When CdI2-type rhodium ditelluride is calculated with WC, the electronic density of states near the Fermi level (within about 0.2 eV) is 0.537 states/eV per atom.
When Sn₂Ge₂Se₃Te (space group Pm, #6) (uniaxially strained by -0.8% along [010]) is calculated with rev-vdW-DF2, the a-axis lattice constant is 4.667 Å, the length of lattice vector b is 4.054 Å, the cell length c is 11.34 Å, the ρ_calc is 5.785 g/cc, the mean NN distance is 2.712 Å and the shortest Sn–X distance (X in the first shell) is 2.790 Å.
When PtPdSe2S2 (space group P21/c) (+1.6% biaxial strain in the (001) plane) is calculated with DFT-PBEsol, the atomic volume is 21 Å3/atom.
We ran DFT-r2SCAN on Nb4WSi5 (space group R-3m) and found that its ρ_calc is 6.931 g/cc, its mean NN distance is 2.543 Å, its a-axis lattice constant is 3.621 Å, its cell length c is 44.04 Å and its average distance from the Nb site to its 6 nearest neighbors is 2.570 Å.
We ran DFT-PBE on HfWO5 (space group Pmn21) and found that its electron effective mass m* is 0.74 m0.
We ran DFT (LDA) on Pt₂In₃Ga (space group P4̄m2, #115) and found that its electronic density of states near the Fermi level (within about 0.2 eV) is 0.384 states/eV per atom.
We ran revPBE+D3 on rocksalt caesium chloride (space group Fm3̄m, #225) (uniaxially strained by +1% along [110]) and found that its calculated minimum vertical band gap is 4.994 eV. Experimentally, unstrained CsCl (Pm-3m) has a band gap of 8.2 eV.
We ran optB88-vdW on WNbSe4 (space group P-6m2) and found that its calculated band gap is 0.0 eV.
When BST 50/50 (space group I4mm, #107) (under biaxial strain of +2.4% in the (001) plane) is calculated with DFT-PBEsol, the electron effective mass m* is 0.59 m0.
When TaNb₅C₆ (space group P6̄m2, #187) is calculated with DFT-PBEsol, the ΔH_f is -0.2 eV atom⁻¹.
When Cd₂HgZnS₄ (space group P3m1, #156) (uniaxially strained by -2% along [112̄0]) is calculated with DFT-PBEsol, the calculated minimum vertical band gap is 0.515 eV.
We ran DFT-PBE on Sn2Si6C7Ge (space group P3m1) (+2.4% biaxial strain in the (0001) plane) and found that its atomic volume is 14 Å3/atom.
When NaCuO2 (space group Cmcm) is calculated with DFT-PBE, the ΔH_f is -1.0 eV atom⁻¹.
When monoclinic Ba₂BiTaO₆ is calculated with DFT-PBEsol, the atomic volume is 16 Å3/atom.
When Ga3AlAs4 (space group P3m1) (+3.6% uniaxial strain along [0001]) is calculated with SevenNet-0+D3(BJ) (machine-learned potential) (remark: without LO-TO splitting), the maximum zone-center phonon frequency (no LO-TO splitting) is 302 cm⁻¹.
When BCT-zinc monoxide (under biaxial strain of +3% in the (001) plane) is calculated with DFT-PBE, the calculated band gap is 0.7 eV. In experiments on unstrained ZnO (phase not stated), the band gap is 3.25 eV (nominal ZnOx contact layer).